Calculated properties

With HSE06, we obtain for neutral chromium on the vanadium site in Cr3V (#123) (32-atom simulation cell) a density of electronic states g(E) within roughly 0.4 eV on either side of the Fermi level of 0.432 states/eV per atom. With r2SCAN, we obtain for V2CSi (#194) a cell parameter a of 2.948 Å and a lattice parameter c of 11.88 Å. With HSEsol, we obtain for Cd3S2Se (#9) a calculated electronic band gap of 1.8 eV. Calculations on Ga2Ni5Si(100) (#139) (d_slab = 5.4 Å) with HSE06 yield a calculated electronic band gap of 0.0 eV. Calculations on Mo5Ta2(10-11) (#166) (d_slab = 3.8 Å) with r2SCAN+SOC yield a density of electronic states g(E) within roughly 0.2 eV on either side of the Fermi level of 1.204 states/eV per atom. With r2SCAN, we obtain for the (110) surface of MgNb2Ir3 (P4/mmm) (8.2 Å film) a mean NN distance of 2.638 Å, a height difference between the highest and lowest nuclei in the film of 6.907 Å and a minimum atomic pair distance r_min of 2.531 Å. Calculations on a neutral C interstitial in Ba4AgGe (C2/c) (24-atom cell) with HSE06 (remark: doubtful: the average over energy may be far from the value at the Fermi level itself, and can even change the other way) yield a density of electronic states g(E) within roughly 0.4 eV on either side of the Fermi level of 0.696 states/eV per atom. With HSE06, we obtain for Cl substituting for S (3-fold site) in KMo6S8 (R-3) (1 in 16) a density of electronic states g(E) within roughly 0.4 eV on either side of the Fermi level of 0.367 states/eV per atom.